DFT results

Within r²SCAN+SOC, Ag5Ge [C2/m] is found to have an enthalpy of formation of 0.09 eV atom⁻¹.
Within PET-MAD-S 1.6 (machine-learned potential), Ca8AgPd3 [P422] is found to have an enthalpy of formation of -0.43 eV atom⁻¹.
Within PBEsol, KBaBi [F-43m] is found to have an enthalpy of formation of -0.69 eV atom⁻¹.
Within LDA, La2AsTe [R-3m] is found to have an enthalpy of formation of -1.64 eV atom⁻¹.
BeMg2ZnTe4 [P-42m] was studied in HSE06, where its enthalpy of formation equals -0.75 eV atom⁻¹.
Within PBEsol, Sn2Ge4SeTe5 [P3m1] is found to have an enthalpy of formation of -0.18 eV atom⁻¹.
Within AM05, Ta2Ti2GeSi [P4mm] is found to have an enthalpy of formation of -0.57 eV atom⁻¹.
ZnCdHg2SeTe3 [Pmm2] was studied in LDA, where its enthalpy of formation equals -0.28 eV atom⁻¹.
Within BEEF-vdW, ScNb2Zn [P4/mmm] is found to have an enthalpy of formation of 0.02 eV atom⁻¹.
SrMgAg5 [I-4m2] was studied in HSE06 (remark: doubtful: it includes the strain energy of another functional's geometry), where its enthalpy of formation equals -0.19 eV atom⁻¹.
Mo5WH6 [P-62m] was studied in r2SCAN, where its enthalpy of formation equals 0.04 eV atom⁻¹.
V4Pt [R-3m] was studied in AM05, where its enthalpy of formation equals -0.29 eV atom⁻¹.